Calculated properties

compound	case	functional	remark	result
amorphous gallium zinc oxide with an atomic Ga:Zn ratio of 2:1	Zn atom (with a share of the trapped electrons; neighbours O at 1.99, 2.06 and 2.12 Å; nearest metal Zn at 2.38 Å; 4.31 Å from the defect) at interstitial H (charge -1; as a hydroxyl; nearest metals Ga at 2.4 Å, Zn at 2.6 Å, Zn at 2.7 Å, Zn at 3.1 Å and Ga at 3.2 Å)	HSE06 ΔSCF on r²SCAN geometries	not checked against measurements; a learned potential made the glass; metals trap two of the electrons; without the cell's charged background, about 0.2 eV higher per unit of positive charge	Zn 2p core-level shift (CLS) from the mean Zn binding energy in the pristine film -0.46 eV
Nb monomer on Ni(100)	-	transition-state theory on RPBE	the same calculation in r2SCAN+rVV10 missed its lab check on barriers	single-path hopping rate in the most favourable direction at 25 °C 0.00071 s⁻¹; single-path hopping rate in the most favourable direction at 100 °C 0.98 s⁻¹; single-path hopping rate in the most favourable direction at 250 °C 3700 s⁻¹; single-path hopping rate in the most favourable direction at 400 °C 360000 s⁻¹